* MnRhCoSi (F-43m), -3% biaxial strain in the (001) plane, other dimensions held: HSE12 N(E) within ~0.2 eV of E_F 0.180 states/eV per atom, spin polarization around the Fermi energy 72.63 %, max. atomic spin moment m_s 3.753 μ_B
* PuSi3 (Pm-3m): HISS (remark: not the ground state) magnetic moment per atom 1.20 μB/atom
* MnPt3Ni12 (P4/mmm): DFT-PBEsol aggregate shear-wave velocity V_S 2.883 km/s, θ_D^el 425.4 K
* ordered Sr2CaSn0.5Ge0.5Te4 (C2/m): DFT-HSE06 calculated minimum direct band gap 2.245 eV
* Ag5Zn3 (Amm2): PET-OMat-S (machine-learned potential) mean atomic volume 16.7 Å³ per atom
* LaPtInO6 (P312): optB88-vdW E_form -1.71 eV per atom
* Ta3WAs4 (Cm): DFT-PBEsol mean atomic volume 17.1 Å³ per atom
* LiCd2GaSe3S (Cm), Cm ordering, 67% unlike pairs: B1WC calculated E_g 2.37 eV
* C38H40Cl6N6O2S2 (P-1), P = 0.5 GPa: r²SCAN+D3(BJ) (remark: without LO-TO splitting) highest Γ-point phonon frequency 3197 1/cm
* C5H9NO3S (P1), P = 1.5 GPa: DD-r²SCANH calculated minimum direct band gap 7.551 eV
* W4AgRhAl6 (P-3m1): PET-OMat-S (machine-learned potential) minimum optical phonon frequency ω_min at the Γ point (imaginary modes negative) 66.18 1/cm
* Mg2Ag3Cd3 (P-6m2), +0.8% [1-100] uniaxial strain: DFT-r2SCAN mean ε_trans -0.210 %
* SrBaHfVO6 (F-43m): TPSS N(E) within ~0.2 eV of E_F 0.338 states/eV per atom, spin polarization around the Fermi energy 99.97 %, max. atomic spin moment m_s 0.928 μ_B
* Pb7SiC4 (P3m1): DFT-PBEsol E_form 0.86 eV per atom
* Li14MnCuO9 (P3), (0001)-plane biaxial strain: +2%: PBEsol+DMFT largest local d moment surviving at long times in the paramagnet 4.718 μ_B, largest instantaneous d-shell magnetic moment 4.745 μ_B
* YCu4Ga (Cmmm): DFT-PBEsol unit-cell parameter a 5.004 Å, b-axis length 8.647 Å, unit cell dimension c 4.089 Å, ρ_calc 7.747 g/cm³, mean nearest-neighbour (NN) spacing 2.557 Å